| Compound | Space group | Method | Longitudinal sound velocity v$_{l}$ (polycrystalline) [km s⁻¹] | Isotropic aggregate V$_{S}$ [km s⁻¹] | Debye temperature derived from elastic moduli [K] |
|---|---|---|---|---|---|
| ZnLa$_{3}$O | Pm-3m, No. 221 | HSE12s | 4.188 | 2.385 | 267.6 |
| RbKAuAs | Amm2, No. 38 | PBEsol | 2.479 | 1.296 | 138.3 |
| Fe$_{2}$Pd$_{7}$ | Fmmm, No. 69 | PBEsol | 5.066 | 2.486 | 344.6 |
| Mg$_{2}$Cd$_{2}$Te$_{3}$S | Pm, No. 6 | PBEsol | 2.770 | 1.432 | 148.8 |
| MnPtCu$_{2}$ | I4/mmm, No. 139 | PBEsol | 4.732 | 2.372 | 338.6 |
| ZrMnCoGe | F-43m, No. 216 | PET-OMat-S (machine-learned potential) | 6.010 | 3.236 | 449.3 |
| La3Y3Bi3TeSe2 | Cm | PBEsol | 3.835 | 2.132 | 228.3 |
| Ir$_{6}$Zn$_{3}$ZrAl$_{2}$ | Immm, No. 71 | PBEsol | 5.079 | 2.701 | 372.6 |
| BaHfSbP | Cm | PBEsol | 3.816 | 2.107 | 232.8 |
| Ga3AlSb2As2 | Pm | PET-OMat-S (machine-learned potential) | 4.420 | 2.583 | 284.9 |
| Fr$_{2}$SeS$_{2}$ | Cmc2$_{1}$, No. 36 | PBEsol | 2.038 | 1.158 | 117.2 |
| Sr$_{2}$Zn$_{3}$HgAl$_{4}$ | Amm2, No. 38 | PBEsol | 4.646 | 2.756 | 331.1 |